Computed values

When the band of the antisymmetric Hf-O stretch of OH bonded to two Hf (mixed with the skeletal bend at Hf bonded to seven O; one mode per cell) at the reacting site after the step O-H* + HfI4 → O-HfI3* + HI on hydroxylated m-HfO2(-111) with 2.3 terminal and 2.3 bridging OH groups per nm² (1.3 nm² cell) is calculated with rev-vdW-DF2 (remark: not checked against measurements; the product may have lower forms; less sure, as it couples to atoms that were held), the out-of-plane IR intensity per cell is 1.2 km/mol. When the band of the antisymmetric deformation of CH3 bonded to Si (6 modes per cell) at the reacting site after the step SiMe3Cl → SiMe3* + Cl* on bare buckled-dimer Si(100)-p(2×2) surface (1.2 nm² cell) is calculated with r2SCAN+rVV10 (remark: not checked against measurements; this method's intensities are noisy on Si and Ge, and weak ones by twofold or more; the product may have lower forms), the out-of-plane IR intensity per cell is 2.9 km/mol. When the band of the rock of CH3 bonded to C (the lower in wavenumber of 2 such; 2 modes per cell) at the reacting site after the step O-H* + Hf(MeCp)2Me(OMe) → O-Hf(MeCp)2(OMe)* + CH4 on hydroxylated α-cristobalite SiO2(101) (single silanols, 4.9 OH/nm²) (1.6 nm² cell) is calculated with r2SCAN+rVV10 (remark: not checked against measurements; the product may have lower forms), the out-of-plane IR intensity per cell is 0.2 km/mol. When the band of the rock of CH3 bonded to Si (the 3rd highest in wavenumber of 4 such; one mode per cell) at the reacting site after the step N-H* + SiMe3(NMe2) → N-SiMe2(NMe2)* + CH4 on β-Si3N4(0001) surface terminated with 6.0 NH2 and 6.0 NH per nm² (1.5 nm² cell) is calculated with r2SCAN+rVV10 (remark: not checked against measurements; the product may have lower forms), the out-of-plane IR intensity per cell is 0.0 km/mol. When the band of the Si-O stretch of O bonded to two Al and Si (mixed with the skeletal bend at Si bonded to three C and O; one mode per cell) at the reacting site after the step O-H* + SiMe3(NMe2) → O-SiMe3* + HNMe2 on (0001)-oriented α-Al2O3 with a hydroxylated surface (15.3 bridging OH sites/nm²) (1.4 nm² cell) is calculated with r2SCAN+rVV10 (remark: not checked against measurements; the product may have lower forms), the out-of-plane IR intensity per cell is 190 km/mol. We ran GGA-PBEsol on the band of the bend of GeH bonded to three Ge (6 modes per cell) at the reacting site before the step O-H* + HfCl4 → O-HfCl3* + HCl on Ge(100)-(2×1) with coadsorbed OH and H (one pair per dimer, all OH along one edge of the dimer row) (1.3 nm² cell) (remark: not checked against measurements) and found that its out-of-plane IR intensity per cell is 1.5 km/mol. We ran r2SCAN+rVV10 on the band of the Si-H stretch of SiH bonded to three C (the lower in wavenumber of 2 such; one mode per cell) at the reacting site before the step SiH4(g) → SiH3* + H* (at two bonded surface atoms (bare Si and bare C)) on otherwise hydrogen-terminated 4H-SiC(11-20) surface (1.1 nm² cell) (remark: not checked against measurements) and found that its out-of-plane IR intensity per cell is 29 km/mol. When the band of the antisymmetric N-H stretch of NH2 bonded to two Ru (one mode per cell) at the reacting site after the step NH3 → NH2* + H* (NH3 dissociates at a bond to H) on pristine Ru(0001) (1.0 nm² cell) is calculated with GGA-PBEsol (remark: not checked against measurements; the product may have lower forms), the out-of-plane IR intensity per cell is 0.1 km/mol. We ran rev-vdW-DF2 on the band of the N-H stretch of hydrogen-bonded NH2 bonded to Al (3 modes per cell) on AlN(0001), with NH2 on three in four of the top Al atoms and NH3 on the rest (1.0 nm² cell) (remark: not checked against measurements; the slab has an unscreened polarization field) and found that its out-of-plane IR intensity per cell is 0.1 km/mol.